DFT results

## amorphous SiO2 with 4.1 OH/nm², reaction O-H* + Mo(NMe2)4 → O-Mo(NMe2)3* + HNMe2 (Mo(NMe2)4 = tetrakis(dimethylamido)molybdenum) at a full inhibitor layer of (dimethylamino)trimethylsilane (bound by SiMe3(NMe2) + H* → SiC3H9* + C2H7N; 2.8 per nm²), 1.45 nm² surface unit cell, gas-phase pressure of 10 Pa
transition-state theory on HSE06-D3(BJ)//r²SCAN+rVV10 results
remark: not checked against measurements; from a constrained structure, not a true saddle; one patch of a glass that a learned potential made; the slab has a lower form; with estimated vibrations
log10 of the net rate per site in s⁻¹ at 150 °C, ignoring competing reactions: -31.0
log10 of the net rate per site in s⁻¹ at 250 °C, ignoring competing reactions: -26.1
log10 of the net rate per site in s⁻¹ at 350 °C, ignoring competing reactions: -22.6

## bare Ru(0001), reaction Ru(PhEt)(Et-chd) → Ru(PhEt)* + Et-chd* (Ru(PhEt)(Et-chd) = (1-ethyl-1,4-cyclohexadiene)(ethylbenzene)ruthenium) at a full inhibitor layer of bis(dimethylamino)dimethylsilane (bound by SiMe2(NMe2)2 → SiC6H17N2* + ½ H2; 1.9 per nm²), 1.57 nm² cell, gas at 10 Pa
transition-state theory on optB88-vdW//r²SCAN+rVV10 results
remark: not checked against measurements; a by-product's leaving isn't counted; a higher saddle may lie on the way; a spectator ligand has slipped on or left its metal; from a constrained structure, not a true saddle; the inhibitors move aside, over an unknown barrier; with estimated vibrations
log10 of the net rate per site in s⁻¹ at 150 °C, ignoring competing reactions: -27.6
log10 of the net rate per site in s⁻¹ at 250 °C, ignoring competing reactions: -22.4
log10 of the net rate per site in s⁻¹ at 350 °C, ignoring competing reactions: -18.8

## amorphous Si3N4 with 4.3 NH2 and 4.3 NH per nm², reaction C2F3O2* + H* → CHF3 + CO2* at a full inhibitor layer of CF3COOH (bound by CF3COOH + NH2* → C2O2F3* + NH3; 3.4 per nm²), 1.16 nm² cell
transition-state theory on optB88-vdW//r²SCAN+rVV10 results
remark: r2SCAN+rVV10 missed its lab check on layers' densities and losses; its edge-sharing tetrahedra may be unusually reactive; one patch of a glass that a learned potential made; the loss may only thin the layer; the slab has a lower form
log10 of the net rate per site in s⁻¹ at 150 °C, ignoring competing reactions: -18.0
log10 of the net rate per site in s⁻¹ at 250 °C, ignoring competing reactions: -11.9
log10 of the net rate per site in s⁻¹ at 350 °C, ignoring competing reactions: -7.8
log10 of the net rate per site in s⁻¹ at 450 °C, ignoring competing reactions: -4.8

## W (110), bare, reaction Hf(NMe2)4 → C8H23HfN4* + H* (by C-H scission; Hf(NMe2)4 = tetrakis(dimethylamido)hafnium) at a full inhibitor layer of trimethylamine (bound by NMe3 → C3H8N* + ½ H2; 3.4 per nm²), less one molecule per cell,, 1.48 nm² surface unit cell, gas-phase pressure of 10 Pa
transition-state theory on r²SCAN+rVV10 results
remark: not checked against measurements; assumes that the H is carried off; with estimated vibrations
log10 of the net rate per site in s⁻¹ at 150 °C, ignoring competing reactions: -4.9
log10 of the net rate per site in s⁻¹ at 250 °C, ignoring competing reactions: -5.3
log10 of the net rate per site in s⁻¹ at 350 °C, ignoring competing reactions: -5.5